double perovskite Cs2NaScCl6 (space group #225); r2SCAN+rVV10; mean atomic volume: 28.1 Å³ per atom
LiZn3Ga (space group #63); r2SCAN; net magnetic moment μ: 0.00 μB per atom
Cu3Au7 (space group #123); r2SCAN; net magnetic moment μ: 0.00 μB per atom
Sn3WO6 (space group #148); r2SCAN; bulk modulus B_0: 68 GPa
V6Mo (space group #148), (14-50) facet; r2SCAN; work function φ: 4.79 eV
Zn2SiO4 phase III, (210) facet; r2SCAN; surface energy: 0.82 J m⁻²
MgBeTe2 (space group I-42d); r2SCAN+rVV10; r2SCAN Boltzmann-transport lattice thermal conductivity κ_l along the best-conducting direction at 300 K: 15.97 W/(m K)
Zr2CS MAX phase (space group P63/mmc); anisotropic Eliashberg theory in r2SCAN; anisotropic Eliashberg T_c (r2SCAN): 0.0 K